Computed values

| formula | space group | system | theory | result |
|---|---|---|---|---|
| hexagonal CuZnSr2As2 | P-6m2 | - | PET-MAD-S 1.6 (machine-learned potential) | lowest optical phonon frequency at Γ (imaginary shown as negative) 53.92 cm⁻¹ |
| tetragonal ordered Al0.5In0.5O | I4mm | [110] axis strained by +2%, remaining dimensions unchanged | r²SCAN | lowest optical phonon frequency at Γ (imaginary shown as negative) 201.6 cm⁻¹; average electronic part of the relative permittivity 4.453; zero-frequency electronic refractive index (directional average) 2.110 |
| Cd3Mg3S5Te | P3m1 | - | GGA-PBEsol | lowest optical phonon frequency at Γ (imaginary shown as negative) 20.46 cm⁻¹ |
| cubic Sn3GaAu4Mg4 | P-43m | - | GGA-PBEsol | lowest optical phonon frequency at Γ (imaginary shown as negative) 62.45 cm⁻¹ |
| orthorhombic Ga3As2Sb | Pmn21 | - | r²SCAN | lowest optical phonon frequency at Γ (imaginary shown as negative) 51.07 cm⁻¹; lattice thermal conductivity (κxx + κyy + κzz)/3 at 300 K 20.58 W m-1 K-1; average lattice thermal conductivity of the isotopically pure crystal at 300 K 20.97 W m-1 K-1 |
| LaScTa2O8 | C2 | - | MACE-MPA-0 (machine-learned potential) | lowest optical phonon frequency at Γ (imaginary shown as negative) 77.87 cm⁻¹ |
| tetragonal SnIn2ZnN4 | I-4 | under +6.75% shear between [100] and [001] | PET-OMat-S+D3(BJ) (machine-learned potential) | lowest optical phonon frequency at Γ (imaginary shown as negative) 120.7 cm⁻¹ |
| monoclinic ordered PbS0.25Te0.75 | C2/m | [010] axis strained uniaxially by +0.75% | r²SCAN | lowest optical phonon frequency at Γ (imaginary shown as negative) -33.73 cm⁻¹ |
| In2TeSe | Cm | +2% uniaxial strain along [010] | r²SCAN+D3(BJ) | lowest optical phonon frequency at Γ (imaginary shown as negative) 57.97 cm⁻¹ |
| tetragonal ScLaSi | I4/mmm | - | PET-OMAD-S (machine-learned potential) | lowest optical phonon frequency at Γ (imaginary shown as negative) 91.70 cm⁻¹ |
| trigonal ZnCd2Se3 | P3m1 | - | GGA-PBEsol | lowest optical phonon frequency at Γ (imaginary shown as negative) 31.05 cm⁻¹ |
| rhombohedral WNa3O3F3 | R3 | - | HSE | lowest optical phonon frequency at Γ (imaginary shown as negative) 125.1 cm⁻¹ |
| tetragonal InMgCa | P4/nmm | P = 1 GPa | GGA-PBEsol | lowest optical phonon frequency at Γ (imaginary shown as negative) 72.36 cm⁻¹ |
| tetragonal ScY2MgN | P4/mmm | - | SevenNet-0 (machine-learned potential) | lowest optical phonon frequency at Γ (imaginary shown as negative) 96.28 cm⁻¹ |
| orthorhombic GaAl3As3Bi | Pmm2 | - | PET-MAD-S 1.6 (machine-learned potential) | lowest optical phonon frequency at Γ (imaginary shown as negative) 55.91 cm⁻¹; lattice thermal conductivity (κxx + κyy + κzz)/3 at 300 K 20.77 W m-1 K-1; average lattice thermal conductivity of the isotopically pure crystal at 300 K 20.93 W m-1 K-1 |
| monoclinic SnCdCu2SeTe3 | Cm | [010] axis strained by +3%, remaining dimensions unchanged | r²SCAN | lowest optical phonon frequency at Γ (imaginary shown as negative) 46.56 cm⁻¹ |
| hexagonal MoZnN2 | P63mc | +3% biaxial strain parallel to (10-10) | GGA-PBEsol | lowest optical phonon frequency at Γ (imaginary shown as negative) 54.53 cm⁻¹ |
| In3PAsSb | C2221 | - | PET-OMAD-S (machine-learned potential) | lowest optical phonon frequency at Γ (imaginary shown as negative) 43.13 cm⁻¹; lattice thermal conductivity (κxx + κyy + κzz)/3 at 300 K 9.470 W m-1 K-1; average lattice thermal conductivity of the isotopically pure crystal at 300 K 9.491 W m-1 K-1 |
| CsRbCa2Sb2 | P4mm | - | GGA-PBEsol | lowest optical phonon frequency at Γ (imaginary shown as negative) 45.68 cm⁻¹; average electronic part of the relative permittivity 6.338; zero-frequency electronic refractive index (directional average) 2.518; birefringence n∥ − n⊥ relative to the optic axis -0.127 |
| trigonal ordered GaP0.25Sb0.75 | P3m1 | - | r²SCAN | lowest optical phonon frequency at Γ (imaginary shown as negative) 39.92 cm⁻¹ |
| tetragonal ordered K0.25Rb0.75AgSe | I4mm | under +3.6% shear between [001] and [110] | MACE-MPA-0 (machine-learned potential) | lowest optical phonon frequency at Γ (imaginary shown as negative) 32.31 cm⁻¹ |
| ZnO | R3m | - | GGA-PBEsol | lowest optical phonon frequency at Γ (imaginary shown as negative) 65.32 cm⁻¹ |
| rhombohedral ordered In0.4Al0.6N | R3m | - | r²SCAN+D3(BJ) | lowest optical phonon frequency at Γ (imaginary shown as negative) 62.93 cm⁻¹; average electronic part of the relative permittivity 5.365; zero-frequency electronic refractive index (directional average) 2.316 |
| tetragonal Sn2PtFeNb2 | I-42d | +3% biaxial strain parallel to (100), zero out-of-plane strain | PET-OMat-S (machine-learned potential) | lowest optical phonon frequency at Γ (imaginary shown as negative) 78.73 cm⁻¹ |